r2SCAN gives Mg$_2$ZnGa$_3$ [Cm, monoclinic] an unscreened plasma energy of the conduction electrons of 5.66 eV, a minimum Drude plasma frequency over polarization directions of 4.82 eV, a lowest plasmon frequency of 13.39 eV, a localized surface plasmon resonance quality factor −ε$_1$/ε$_2$ at 633 nm of 0.07, an α$_s$ (opaque sample) of 34 % and a fraction of daylight transmitted by a 10-nm-thick film of 7 %.
r2SCAN predicts that Ti3AuIn2 [P4/mmm] has an unscreened plasma energy of the conduction electrons of 3.45 eV, a minimum Drude plasma frequency over polarization directions of 1.51 eV, a lowest plasmon frequency of 13.05 eV, an α$_s$ (opaque sample) of 46 %, a fraction of daylight transmitted by a 10-nm-thick film of 28 % and a spectral width of the indefinite-permittivity range of 0.00 eV.
r2SCAN gives Ba$_2$Au$_6$GaSi [Fm$\bar{3}$m, cubic] an unscreened plasma energy of the conduction electrons of 4.77 eV, a lowest plasmon frequency of 10.63 eV, a localized surface plasmon resonance quality factor −ε$_1$/ε$_2$ at 633 nm of 0.55, an α$_s$ (opaque sample) of 39 %, a fraction of daylight transmitted by a 10-nm-thick film of 58 % and an average imaginary part of the interband relative permittivity (800–2500 nm) of 31.
r2SCAN predicts that Zn$_3$GaAl$_3$ [P6$_3$/m, hexagonal] has an unscreened plasma energy of the conduction electrons of 10.12 eV, a minimum Drude plasma frequency over polarization directions of 9.60 eV, a lowest plasmon frequency of 14.12 eV, a localized surface plasmon resonance quality factor −ε$_1$/ε$_2$ at 633 nm of 4.0, an α$_s$ (opaque sample) of 6 % and a fraction of daylight transmitted by a 10-nm-thick film of 10 %.